First-principles data

[r2SCAN] Hf₈O₁₅F₂ (P-1): D_calc = 9.79 g cm⁻³, energy relative to competing phases = 29 meV/atom, E_coh per atom = 7.61 eV atom⁻¹
[r2SCAN+rVV10] RaHgSe (P4/nmm): ΔEf = -1.4 eV atom⁻¹
[HSE06] La2Te3O12 (P21/c): calculated bandgap energy = 3.4 eV
[r2SCAN] Pt₅Fe₄ (I4/mmm): bulk modulus B = 211 GPa
[r2SCAN] MoY₆Sb₂ (P-62m), (11-21)-oriented surface: specific surface energy = 1.1 J/m²
[r2SCAN] VLi₂B₄ (R-3m): bulk modulus B = 78 GPa
[a learned potential, on slabs that it relaxed and DFT didn't] MnYNaO₄ (Pbcm): mean surface energy γ of the equilibrium morphology (slabs relaxed by ML force field, not by DFT) = 0.78 J/m², relative area of the predominant {hkl} family on the equilibrium crystal shape (ECS), from MLIP-optimized slabs without DFT reoptimization = 58 %, equilibrium morphology flatness from MLFF-optimised slabs without DFT re-optimisation = 2.6, elongation of the Wulff polyhedron based on surface slabs relaxed by a machine-learned force field instead of DFT = 1, sphericity Ψ of the Wulff construction from slabs optimized with a machine-learned interatomic potential and not with DFT = 0.77
[r2SCAN] WFeSi (F-43m): volume per atom = 14 Å³ per atom
[HSE06] cubic cesium potassium antimonide: calculated minimum direct energy gap = 1.77 eV, calculated band gap with SOC = 1.60 eV [observed: band gap = 1.0 eV (cubic, AlCu2Mn type, p-type), band gap = 1.0 eV (cubic, p-type photocathode)]
[r2SCAN] ZnCdPt₂Ba₂ (P-4m2): D_calc = 8.85 g cm⁻³, E_coh per atom = 3.65 eV atom⁻¹, D(EF) = 0.211 per eV per atom
[HSE06] Al₂Sr₃N₄ (Pnna): calculated minimum direct energy gap = 3.12 eV, calculated band gap with SOC = 3.06 eV
[r2SCAN] Al₁₈Ga₃Nb₅ (Cmmm): net magnetic moment μ = 0.0 μB/atom
[LDA] ZrN (P63/mmc): net magnetic moment μ = 0.0 μB/atom
[HSE06] WAs₆O₁₂ (R-3): calculated minimum direct energy gap = 3.63 eV, calculated band gap with SOC = 3.39 eV
[r2SCAN] Zr₅Te₄ (I4/m): surface energy of the most stable facet and termination = 0.49 J/m², Φ (lowest-energy face, lowest-energy termination) = 3.57 eV
[r2SCAN+rVV10] AuCs₂ (P-3m1): volume per atom = 65 Å³ per atom
[r2SCAN+D4] LaSb3S6 (Pc): ΔEf = -0.8 eV atom⁻¹
[r2SCAN] CeCoSi2 (Cmcm): ΔEf = -0.7 eV atom⁻¹
[RPBE] IrGe (Pnma), (011) surface: CO adsorption energy using the revised PBE functional of Hammer, Hansen and Nørskov = -1.21 eV
[PBEsol] GaY₄NaS₄ (I4/m), (310)-oriented surface: specific surface energy = 0.7 J/m²
[r2SCAN] PaAuN₂ (R-3m), elements: metals: lowest antisite pair formation energy = 5.89 eV
[r2SCAN] Pd₂IrSb₂Te (Pnma): D_calc = 10.38 g cm⁻³, energy relative to competing phases = 128 meV/atom, E_coh per atom = 4.12 eV atom⁻¹, D(EF) = 0.52 per eV per atom
[r2SCAN] CoZn₃Se₄ (Pmc2₁): D_calc = 5.28 g cm⁻³, energy relative to competing phases = 10 meV/atom, E_coh per atom = 3.11 eV atom⁻¹
[G₀W₀@r2SCAN, before the exciton] brannerite-type MgV2O6 (C2/m): calculated G0W0 band gap without excitonic effects = 4.53 eV
[r2SCAN] Ga₃ZnIrRu₃ (R-3m): D_calc = 11.82 g cm⁻³, energy relative to competing phases = 49 meV/atom, E_coh per atom = 4.79 eV atom⁻¹, D(EF) = 0.59 per eV per atom
[r2SCAN+rVV10] HfGe8Si3Se24 (P1), (100) surface: specific surface energy = 0.5 J/m²
[r2SCAN+rVV10] SnSi₂S₅ (P4₁2₁2): area-averaged γ of the equilibrium crystal shape (ECS) = 0.29 J/m², fraction of the Wulff shape covered by the predominant {hkl} family = 90 %, equilibrium morphology flatness = 1.19, elongation of the equilibrium crystal shape = 1, energy of formation for a particle 5 nanometres in size = -0.622 eV atom⁻¹
[r2SCAN] Mo₂Ta₂KSi₈N₁₆ (Amm2): bulk modulus B = 98 GPa
[r2SCAN+rVV10] Ti6WO15 (P21/m): bulk modulus B = 138 GPa
[r2SCAN] NdEuNi4 (F-43m): volume per atom = 16 Å³ per atom
[r2SCAN] Ru₂EuP₂ (I4/mmm): volume per atom = 17 Å³ per atom
[r2SCAN] SrPd2As2 (I4/mmm), temperature: 900, phases: crystal: AIMD crystal volume at 900 K = 20.97 Å³ per atom